First-principles data

At the DFT (r2SCAN) level, the TmCuSi (10-12) surface (space group P63/mmc, No. 194) (outermost layer CuSi, subsurface 2 Tm) shows a direction-averaged surface stress (tensile positive) of 1.5 N/m.
Experimentally, ZnTe (F-43m) has a surface energy of 0.56 J/m² ((110) face, fracture energy, fracture experiments). According to r²SCAN+rVV10, the (10-10) surface of wurtzite ZnTe (space group P63mc) (ending in ZnTe over ZnTe) has a surface formation energy of 0.4 J/m2.
At the hybrid DFT (HSE06) level, the rubidium fluoroborate (100) surface (space group Pnma, No. 62) (outermost layer F (out of 3 F), subsurface B, 2 F (out of 3 F) and F, from the bulk band edges) shows an ionization potential (IP) of 11.3 eV.
According to r²SCAN with HSE06 band edges, a Nb dopant on a Th site (Nb_Th) in thorium nitride fluoride (space group R-3m, No. 166) (remark: further charges may be stable) has a spectral width of the emission at T = 300 K (h⁺ capture, initial q = 0) of 0.58 eV.
At the r²SCAN with HSE06 band edges level, a Si dopant on a Ga site (Si_Ga) in GaAlN2 (space group I-42d, No. 122) (optimal growth conditions for forming the defect) shows an E_form (EF at midgap) of -0.40 eV.
According to r²SCAN+rVV10, a (100)-oriented surface of ammonium heptafluoroprotactinate(V) (space group P21/c, No. 14) (outermost layer H, subsurface half a plane of H2F2 and N, from the bulk band edges) has an E_vac − E_CBM of 3.7 eV.
At the PBE0 level, an Al dopant on a Ga site adjacent to the Ga vacancy (Al_Ga–V_Ga) in indium gallium zinc oxide (space group P2/m, No. 10) (ordered alloy structure) (remark: Al_Ga–v_Ga can rearrange into a lower defect; v_Ga(-2) can rearrange into a lower defect; v_Ga can rearrange into a lower defect) shows a pairing energy for Al_Ga^{0} + V_Ga^{2-} → (Al_Ga–V_Ga)^{2-} (energy released on pairing) of 0.10 eV.
According to hybrid DFT (HSE06), the ZnNiO2 (10-14) surface (space group R-3m, No. 166) (outermost layer ZnNiO2, subsurface ZnNiO2, from the bulk band edges) has an ionization potential (IP) of 5.7 eV.
According to DFT (r2SCAN), the ZrNb5 (010) surface (space group Cmmm, No. 65) (outermost layer 2 Nb, subsurface 2 Nb and, on the other side, outermost layer ZrNb, subsurface 2 Nb) has a surface energy γ̄ (mean of top and bottom surfaces) of 1.98 J/m2 and an average isotropic surface stress (positive = tensile) of 1.5 N/m.
According to DFT (r2SCAN), a Hf dopant on an In site adjacent to a Mo dopant on an In site (Hf_In–Mo_In) in cubic diindium trioxide has a (3+/2+) thermodynamic transition level above the valence band edge of 1.38 eV.
According to r²SCAN+U, Fe/O site exchange in hematite (diiron trioxide) (charge: 0) (remark: ends as another defect, in which an exchanged atom lies far from the site that it was given) has a formation energy of a close antisite pair of 7.63 eV.
At the DFT (r2SCAN) level, the CuMg4O5 (101) surface (space group I4/mmm, No. 139) (outermost layer half a plane of Cu, subsurface O) shows a surface formation energy of 2.3 J/m2.